Compound & Space group & Functional & Theoretical band gap [eV] \\
\hline
CaPbN2 & I-42d & HSE06 & 1.35 \\